crystal, case, method, remark, shortest Nb–Nb bond length [Å], longest Nb-Nb bond distance [Å], distance from surface Nb to the bonded Cl atom of the adsorbate [Å]
bare Nb(110), "surface Nb atom (bonded to 10 Nb, and to Cl of the adsorbate; level with the adsorbate-free surface's top heavy atom; one of 7 alike) beside the adsorbed product of the step MoCl5 → MoCl4* + Cl*, coverage 0.81 per nm²", r²SCAN+rVV10, the product may have lower forms, 2.69, 3.33, 2.66